Calculated properties

[SCAN+rVV10] ordered Al₀.₅Ga₀.₅Sb₀.₇₅As₀.₂₅ (P3m1, #156) (remark: doubtful: the cell isn't fully relaxed): average electron effective mass = 0.05 m₀
[r²SCAN+D4] SrCd2O3 (Immm): average electron effective mass = 0.24 m₀
[PBEsol] Ca₃GeN₃ (R-3, #148): average electron effective mass = 0.89 m₀
[PBEsol] ordered Ba₀.₅Sr₀.₅O₂ (Cmmm, #65): average electron effective mass = 0.58 m₀
[PBEsol] Rb3AsO4 (P63): average electron effective mass = 0.56 m₀
[optPBE-vdW] ordered GeS₀.₂Te₀.₈ (C2/m, #12) (remark: doubtful): average electron effective mass = 0.05 m₀
[MS0] Rb₃TeO₃F₃ (R3, #146): average electron effective mass = 0.75 m₀
[vdW-DF-cx] Sn2ZrS4Se2 (P3m1): average electron effective mass = 0.50 m₀
[HSEsol] ordered LiTlS₀.₅Se₁.₅ (C2, #5): average electron effective mass = 0.22 m₀
[PBEsol] BaVPO₆ (P312, #149): average electron effective mass = 1.41 m₀
[rVV10] RbH₂I (Pmmn, #59) (remark: doubtful): average electron effective mass = 0.58 m₀
[r2SCAN] CdZn₅S₄Se₂ (P3m1, #156): average electron effective mass = 0.17 m₀
[HSE06] ordered Rb₀.₅K₀.₅BrF (Cmcm, #63): average electron effective mass = 1.12 m₀
[r2SCAN] ordered Cs₀.₂K₀.₄Rb₀.₄F (C2/m, #12): average electron effective mass = 0.48 m₀
[PBEsol] Cs6OTe2 (Fm-3m): average electron effective mass = 0.30 m₀
[HISS] Cu₂ZnSiS₃Te (Cm, #8): average electron effective mass = 0.26 m₀